Within HSE06 hybrid DFT, interstitial H in amorphous Ga-Zn oxide (Ga:Zn = 2:1) (168-atom sample no. 8, Fermi level at the conduction band minimum, against ½H2) (remark: a learned potential made the glass; the activation energy is too high, to judge by measurements) is found to have a ΔEf(min) + ΔEm(long-range) for charge state +1 of 1.17 eV.